{"formula": "Cu(111) (clean surface)", "case": "reaction HfCp(NMe2)3 → C11H22HfN3* + H* (by C-H scission; HfCp(NMe2)3 = (cyclopentadienyl)tris(dimethylamido)hafnium) at a full inhibitor layer of 1-octanethiol (bound by OctSH → C8H17S* + ½ H2; 6.1 per nm²), less one molecule per cell,, 1.48 nm² supercell, gas pressure 10 Pa", "xc": "transition-state theory on r2SCAN+rVV10", "remark": "not checked against measurements; a lower path may exist; a surface atom is drawn up, over an unknown barrier; from a constrained structure, not a true saddle; the final products' energy is unknown; with estimated vibrations", "log10 of net reaction events per site per second at 150 °C, disregarding competing reactions": -65.7, "log10 of net reaction events per site per second at 250 °C, disregarding competing reactions": -53.7, "log10 of net reaction events per site per second at 350 °C, disregarding competing reactions": -45.5}
{"formula": "Cu₂O(100) with 5.6 bridging OH per 100 Å² (model for the native oxide on copper)", "case": "reaction [C4H12NSi]* + Ru(tmm)(CO)3 → [C4H12NSi]Ru(tmm)(CO)2* + CO (Ru(tmm)(CO)3 = tricarbonyl(trimethylenemethane)ruthenium) at a full inhibitor layer of bis(dimethylamino)dimethylsilane (bound by SiMe2(NMe2)2 + H* → SiC4H12N* + C2H7N; 1.4 per nm²), 1.43 nm² supercell, gas pressure 10 Pa", "xc": "transition-state theory on HSE06-D3(BJ)//r2SCAN+rVV10", "remark": "not checked against measurements; an unconfirmed saddle; with estimated vibrations", "log10 of net reaction events per site per second at 150 °C, disregarding competing reactions": -20.6, "log10 of net reaction events per site per second at 250 °C, disregarding competing reactions": -17.0, "log10 of net reaction events per site per second at 350 °C, disregarding competing reactions": -14.4}
{"formula": "amorphous Ta₂O₅ with 4.7 OH per 100 Å² of surface", "case": "reaction O-H* + HfCl4 → O-HfCl3* + HCl at a full inhibitor layer of acetylacetone (enol) (bound by Hacac + OH* → C5H7O2* + H2O; 3.1 per nm²), 1.27 nm² supercell, gas pressure 10 Pa", "xc": "transition-state theory on ωB97M-V//r2SCAN+rVV10", "remark": "not checked against measurements; one patch of a glass that a learned potential made; the slab has a lower form; with estimated vibrations", "log10 of net reaction events per site per second at 150 °C, disregarding competing reactions": 2.8, "log10 of net reaction events per site per second at 250 °C, disregarding competing reactions": 4.0, "log10 of net reaction events per site per second at 350 °C, disregarding competing reactions": 4.1}
{"formula": "amorphous Si3N4 with 4.3 NH2 and 4.3 NH per nm²", "case": "reaction [C2H3O2]* + MoO2Cl2 → Cl* + [C2H3O2]MoO2Cl at a full inhibitor layer of acetic acid (bound by AcOH + NH2* → C2H3O2* + NH3; 4.3 per nm²), less one molecule per cell,, 1.16 nm² cell, gas at 10 Pa", "xc": "transition-state theory on ωB97M-V//r2SCAN+rVV10", "remark": "not checked against measurements; from a constrained structure, not a true saddle; its edge-sharing tetrahedra may be unusually reactive; one patch of a glass that a learned potential made; the slab has a lower form; with estimated vibrations", "log10 of net reaction events per site per second at 250 °C, disregarding competing reactions": -6.0, "log10 of net reaction events per site per second at 400 °C, disregarding competing reactions": -4.6, "log10 of net reaction events per site per second at 550 °C, disregarding competing reactions": -3.9}
{"formula": "Ru(0001) (clean surface)", "case": "reaction [C5H14NSi]* + SiH(NMe2)3 → NMe2* + [C5H14NSi]SiH(NMe2)2* (SiH(NMe2)3 = tris(dimethylamino)silane) at a full inhibitor layer of (dimethylamino)trimethylsilane (bound by SiMe3(NMe2) → SiC5H14N* + ½ H2; 1.9 per nm²), 1.57 nm² supercell, gas pressure 10 Pa", "xc": "transition-state theory on r2SCAN+rVV10", "remark": "not checked against measurements; from a constrained structure, not a true saddle; the final products' energy is unknown; with estimated vibrations", "log10 of net reaction events per site per second at 150 °C, disregarding competing reactions": -49.1, "log10 of net reaction events per site per second at 250 °C, disregarding competing reactions": -40.5, "log10 of net reaction events per site per second at 350 °C, disregarding competing reactions": -34.6}
{"formula": "amorphous SiO₂ with 4.1 OH per 100 Å² of surface", "case": "reaction [C2H3O2]* + HfCp(OMe)3 → OMe* + [C2H3O2]Hf(C5H5)(OMe)2 (HfCp(OMe)3 = (cyclopentadienyl)trimethoxohafnium) at a full inhibitor layer of acetic acid (bound by AcOH + OH* → C2H3O2* + H2O; 3.4 per nm²), less one molecule per cell,, 1.45 nm² supercell, gas pressure 10 Pa", "xc": "transition-state theory on HSE06-D3(BJ)//r2SCAN+rVV10", "remark": "not checked against measurements; one patch of a glass that a learned potential made; the slab has a lower form; with estimated vibrations", "log10 of net reaction events per site per second at 150 °C, disregarding competing reactions": -6.2, "log10 of net reaction events per site per second at 250 °C, disregarding competing reactions": -5.9, "log10 of net reaction events per site per second at 350 °C, disregarding competing reactions": -5.8}
{"formula": "amorphous WO₃ with an OH density of 4.1 nm⁻², as a model of native W oxide", "case": "reaction butanal → butanal* (bound by its C and its O), 1.46 nm² supercell, gas pressure 10 Pa", "xc": "transition-state theory on HSE06-D3(BJ)//r2SCAN+rVV10", "remark": "r2SCAN+rVV10 missed its lab check on sticking probabilities; a higher saddle may lie on the way; an unconfirmed saddle; from a constrained structure, not a true saddle; one patch of a glass that a learned potential made; the product can fall back, so it assumes a further step that takes 1 s; with estimated vibrations", "log10 of net reaction events per site per second at 150 °C, disregarding competing reactions": -9.2, "log10 of net reaction events per site per second at 250 °C, disregarding competing reactions": -10.3, "log10 of net reaction events per site per second at 350 °C, disregarding competing reactions": -11.0, "log10 of net reaction events per site per second at 450 °C, disregarding competing reactions": -11.5}
{"formula": "hydroxylated m-ZrO₂(-111) with 4.5 bridging OH/nm²", "case": "reaction O-[C5H13O2Si]* + MoO2Cl2 → O-MoO2Cl* + [C5H13O2Si]Cl* at a full inhibitor layer of trimethoxy(propyl)silane (bound by Si(nPr)(OMe)3 + H* → SiC5H13O2* + CH4O; 2.3 per nm²), less one molecule per cell,, 1.33 nm² supercell, gas pressure 10 Pa", "xc": "transition-state theory on optB88-vdW//r2SCAN+rVV10", "remark": "not checked against measurements; the product can fall back, so it assumes a further step that takes 1 s; with estimated vibrations", "log10 of net reaction events per site per second at 250 °C, disregarding competing reactions": -9.3, "log10 of net reaction events per site per second at 400 °C, disregarding competing reactions": -7.3, "log10 of net reaction events per site per second at 550 °C, disregarding competing reactions": -6.7}
{"formula": "W(110) (clean surface)", "case": "reaction Hf(NMe2)4 → Hf(NMe2)3* + NMe2* (Hf(NMe2)4 = tetrakis(dimethylamido)hafnium) at a full inhibitor layer of diethyl sulfide (bound by Et2S → C2H5S* + C2H5*; 2.7 per nm²), less one molecule per cell,, 1.48 nm² supercell, gas pressure 10 Pa", "xc": "transition-state theory on rev-vdW-DF2//r2SCAN+rVV10", "remark": "not checked against measurements; from a constrained structure, not a true saddle; the inhibitors move aside, over an unknown barrier; the product can fall back, so it assumes a further step that takes 1 s; the top may be a constrained point on the way into the layer; with estimated vibrations", "log10 of net reaction events per site per second at 150 °C, disregarding competing reactions": -16.3, "log10 of net reaction events per site per second at 250 °C, disregarding competing reactions": -17.0, "log10 of net reaction events per site per second at 350 °C, disregarding competing reactions": -17.4}
{"formula": "amorphous HfO2 with 6.7 OH per nm²", "case": "reaction O-H* + Ru(PhEt)(Et-chd) → O-Ru(PhEt)(Et-chd·H)* (Ru(PhEt)(Et-chd) = (1-ethyl-1,4-cyclohexadiene)(ethylbenzene)ruthenium), 1.19 nm² cell, gas at 10 Pa", "xc": "transition-state theory on ωB97M-V//r2SCAN+rVV10", "remark": "r2SCAN+rVV10 missed its lab check on sticking probabilities; a lower path may exist; a structure isn't fully relaxed; crowded by its periodic images; one patch of a glass that a learned potential made; the product can fall back, so it assumes a further step that takes 1 s", "log10 of net reaction events per site per second at 150 °C, disregarding competing reactions": -8.4, "log10 of net reaction events per site per second at 250 °C, disregarding competing reactions": -8.1, "log10 of net reaction events per site per second at 350 °C, disregarding competing reactions": -9.4, "log10 of net reaction events per site per second at 450 °C, disregarding competing reactions": -10.4}
{"formula": "silicon (100)-(2×1) surface in which every dimer carries one OH group and one hydrogen atom (OH always on the same side of the row)", "case": "reaction O-H* + SiMe3(NMe2) → O-SiMe3* + HNMe2 (SiMe3(NMe2) = (dimethylamino)trimethylsilane), 1.18 nm² supercell, gas pressure 10 Pa", "xc": "transition-state theory on optB88-vdW//r2SCAN+rVV10", "remark": "r2SCAN+rVV10 missed its lab check on sticking probabilities", "log10 of net reaction events per site per second at 150 °C, disregarding competing reactions": 0.9, "log10 of net reaction events per site per second at 250 °C, disregarding competing reactions": 0.3, "log10 of net reaction events per site per second at 350 °C, disregarding competing reactions": -0.2, "log10 of net reaction events per site per second at 450 °C, disregarding competing reactions": -0.4}
{"formula": "amorphous Al₂O₃ with 7.2 OH per 100 Å² of surface", "case": "reaction [C4H12NSi]* + Mo(C6H6)2 → [C4H12NSi]Mo(C6H6)* + C6H6 at a full inhibitor layer of bis(dimethylamino)dimethylsilane (bound by SiMe2(NMe2)2 + H* → SiC4H12N* + C2H7N; 1.8 per nm²), 1.11 nm² supercell, gas pressure 10 Pa", "xc": "transition-state theory on rev-vdW-DF2//r2SCAN+rVV10", "remark": "not checked against measurements; a structure isn't fully relaxed; from a constrained structure, not a true saddle; one patch of a glass that a learned potential made; the slab has a lower form; the true top may be higher; with estimated vibrations", "log10 of net reaction events per site per second at 150 °C, disregarding competing reactions": -20.9, "log10 of net reaction events per site per second at 250 °C, disregarding competing reactions": -16.7, "log10 of net reaction events per site per second at 350 °C, disregarding competing reactions": -13.9}
{"formula": "bare Mo(110)", "case": "reaction Mo(CO)6 → Mo(CO)5* + CO* at a full inhibitor layer of bis(dimethylamino)dimethylsilane (bound by SiMe2(NMe2)2 → SiC6H17N2* + ½ H2; 2.0 per nm²), 1.54 nm² cell, gas at 10 Pa", "xc": "transition-state theory on r2SCAN+rVV10", "remark": "not checked against measurements; from a constrained structure, not a true saddle; the inhibitors move aside, over an unknown barrier; the top may be a constrained point on the way into the layer; with estimated vibrations", "log10 of net reaction events per site per second at 150 °C, disregarding competing reactions": -5.2, "log10 of net reaction events per site per second at 250 °C, disregarding competing reactions": -4.6, "log10 of net reaction events per site per second at 350 °C, disregarding competing reactions": -4.1}
{"formula": "bare TiN(100)", "case": "reaction Hf(NMe2)4 → C8H23HfN4* + H* (by C-H scission, on the surface's metal atoms; Hf(NMe2)4 = tetrakis(dimethylamido)hafnium) at a full inhibitor layer of 3-hexyne (bound by hexyne → C6H9* + ½ H2; 2.8 per nm²), 1.78 nm² cell, gas at 10 Pa", "xc": "transition-state theory on r2SCAN+rVV10", "remark": "not checked against measurements; a product has no bond to the surface, and might desorb; assumes that the H is carried off; from a constrained structure, not a true saddle; its electronic state is in doubt; with estimated vibrations", "log10 of net reaction events per site per second at 150 °C, disregarding competing reactions": -18.9, "log10 of net reaction events per site per second at 250 °C, disregarding competing reactions": -16.8, "log10 of net reaction events per site per second at 350 °C, disregarding competing reactions": -15.3}
{"formula": "amorphous TiO₂ with 4.1 OH per 100 Å² of surface", "case": "reaction O-H* + TiCl4 → O-TiCl3* + HCl at a full inhibitor layer of aniline (bound by aniline + OH* → C6H6N* + H2O; 2.7 per nm²), 1.46 nm² supercell, gas pressure 10 Pa", "xc": "transition-state theory on optB88-vdW//r2SCAN+rVV10", "remark": "not checked against measurements; one patch of a glass that a learned potential made; with estimated vibrations", "log10 of net reaction events per site per second at 150 °C, disregarding competing reactions": 2.9, "log10 of net reaction events per site per second at 250 °C, disregarding competing reactions": 4.2, "log10 of net reaction events per site per second at 350 °C, disregarding competing reactions": 4.2}
{"formula": "(2×1)-reconstructed Si₀.₅Ge₀.₅(100) with each dimer atom capped by one H", "case": "reaction Si-H* + BCl3 → Si-Cl* + BHCl2, 1.22 nm² supercell, gas pressure 10 Pa", "xc": "transition-state theory on HSE06-D3(BJ)//r2SCAN+rVV10", "remark": "r2SCAN+rVV10 missed its lab check on sticking probabilities; one random arrangement of the alloy; with estimated vibrations", "log10 of net reaction events per site per second at 150 °C, disregarding competing reactions": -2.5, "log10 of net reaction events per site per second at 250 °C, disregarding competing reactions": -2.0, "log10 of net reaction events per site per second at 350 °C, disregarding competing reactions": -1.6, "log10 of net reaction events per site per second at 450 °C, disregarding competing reactions": -1.3}